Compound & Space group & Case & Method & Remark & Result \\
\hline
interstitial H near the h-BN/monolayer WSe$_2$ interface & - & 0.5 Å inside 1L WSe$_2$ from interface #2, 1 N neighbours at charge +1, 1 B neighbours at charge -1 & HSE06+D3(BJ) & one site in one model; a metastable level; includes a wider rearrangement of the stack; not converged with the cell's size; this method missed its lab check; includes rebonding & vertical charge transition level (0 → -1, at the charge-0 geometry) above the valence band edge of monolayer WSe$_2$ 1.44 eV; relaxation energy after the vertical transition from charge 0 to -1 0.46 eV; vertical charge transition level (-1 → 0, at the charge--1 geometry) above the valence band edge of monolayer WSe$_2$ 0.16 eV; relaxation energy after the vertical transition from charge -1 to 0 0.82 eV; mass-weighted structural difference between the equilibrium geometries in charge states 0 and -1 3.2 amu^½ Å \\
a-In-Ga-O (cation ratio In:Ga = 1:1) & - & O atom (bonded to 1 In and 2 Ga; 3.82 Å from the defect) at an O vacancy (charge +2; the missing O was bonded to 1 In and 2 Ga; nearest metals Ga at 1.8 Å, In at 1.9 Å, Ga at 2.9 Å, Ga at 3.2 Å and In at 3.7 Å) & DFT (r2SCAN) & not checked against measurements; a learned potential made the glass; without the cell's charged background, about 0.2 eV higher per unit of positive charge; with the core hole its sign may differ & initial-state chemical shift of the O 1s binding energy from its mean in the defect-free film 0.09 eV; O 1s binding energy shift without final-state effects, relative to the same atom in the absence of the defect -0.21 eV \\
bare Ru(0001) & - & C atom (in C7H9; bonded to 3 H and C) of the adsorbed product of the step Ru(EtCp)2 → Ru(EtCp)* + EtCp*, coverage 0.99 per nm² & r2SCAN ΔSCF on r2SCAN+rVV10 geometries & its lab check passed, but had no case like this; the product may have lower forms & E$_B$(C 1s) (E$_F$ = 0, calibrated to one experimental line) 284.98 eV \\
reaction MoBr$_4$* + SiCl$_3$* → MoBr$_3$* + SiBrCl$_3$* on the Si-terminated Mo$_5$Si$_3$(110) surface & - & - & RPBE//rev-vdW-DF2 & the path's real top is probably higher; only an estimate, as no saddle converged & E$_{TS}$ − E$_{IS}$, with the reactants adsorbed separately as the initial state 0.51 eV \\
amorphous In-Ga-Zn-O (In:Ga:Zn = 3:1:2) & - & In atom (bonded to 6 O; 3.53 Å from the defect) at an O vacancy with one H 2.8 Å away (charge -1; as H on metal; the missing O was bonded to 1 In, 1 Ga and 2 Zn; the metals nearest to the vacant site are Ga at 1.5 Å, In at 1.8 Å, Zn at 2.7 Å, Zn at 2.9 Å and Zn at 3.0 Å) & DFT (r2SCAN) & such values missed their lab check, which had only other elements; a learned potential made the glass; it may ionize in a larger cell; metals trap two of the electrons, and in HSE06 such forms are almost never as stable as charge +1 & ¹¹⁵In C_Q -181 MHz; electric field gradient asymmetry parameter 0.67 \\
lone Co adatom at a step of Mo(110) whose edge runs along a close-packed row & - & - & r2SCAN+rVV10 & functionals disagree on its spin; the slab's magnetism may be an artefact & step-foot site energy referenced to the terrace -0.547 eV \\
gaseous AlH2(AsH3) & - & name: (arsine)dihydridoaluminium & binary-encounter-Bethe (BEB) theory on Hartree-Fock orbitals with an ωB97M-V threshold & this method missed its lab check & maximum of the total ionization cross section σ$_{ion}$(E) for electron collisions 9.89 Å² \\
decomposition of SiH$_3$Cl* to SiH$_3$* + Cl* on Ni/Si-terminated NiSi(111) preloaded with 1.9 (EtCp)/nm² & - & periodic surface cell of 1.54 square nanometres & rev-vdW-DF2 & this method missed its lab check on clean surfaces' barriers; the clean surface was searched harder than the layer; it binds differently on the clean surface; the clean surface's cell may differ in width & E$_{TS}$(covered) − E$_{TS}$(clean), both relative to the gas phase -0.51 eV \\
bare Cu(100) & - & ordered monolayer of the phosphonic acid C6H2F5O3P (R-PO(OH)2 → RPO3H* + ½ H2, R = pentafluorophenyl), 2.63 molecules per nm², 1 per cell & rev-vdW-DF2 & - & average number of bonds anchoring the adsorbate to the surface 4 per molecule; mean d(O_mol–Cu_surf) 2.22 angstrom \\
a-In-Ga-O (cation ratio In:Ga = 3:1) & - & O atom (bonded to 4 In at 2.15 to 2.43 Å), undefected host, quenched structure no. 5 & DFT (r2SCAN) & such values missed their lab check; a learned potential made the glass & C_Q(¹⁷O) -3.15 MHz; electric field gradient asymmetry parameter 0.87 \\
RuAl & #221 & vacancy-mediated migration of antimony, Al-site substitutional–vacancy pair, vacancy also on the Al site & PBEsol on r2SCAN geometries & not checked against measurements; a structure wasn't relaxed in its final electronic state; the vacancy wasn't relaxed in its final electronic state; in the lowest pair an atom of Ru has filled the Al vacancy and left its own site empty & binding energy of the solute–vacancy pair (positive values mean binding) 0.27 eV \\
SiF$_4$/wz-ZnO(10$\bar{1}$0) (clean) & - & molecular adsorption, coverage 0.75 nm⁻² & r2SCAN+rVV10 & not checked against measurements & energy of adsorption, negative when adsorption is favorable -1.90 eV \\